| Formula | Symmetry | Method | Remark | ΔE for releasing PbO(s) [eV per formula unit of PbO] |
|---|---|---|---|---|
| monoclinic Pb3(PO4)2 | C2/c | r2SCANh | the crystal is unstable | 0.62 |